First-principles data

* Sc₄V₂₃GaGe₂₄ (C2): DFT (r2SCAN) average volume per atom 15.1 A^3/atom
* TlYSe2 (R-3m): r2SCAN+rVV10 average volume per atom 28.6 A^3/atom